Calculated properties

hexagonal La₃MgAlS₇ (P6₃)
functional: r2SCAN
B/G: 1.91
longitudinal wave speed c_L: 4.93 km/s
v_t: 2.74 km/s
average speed of sound: 3.05 km/s
Debye temperature T_D: 318 K
minimum lattice thermal conductivity κ_min: 0.71 W/(m·K)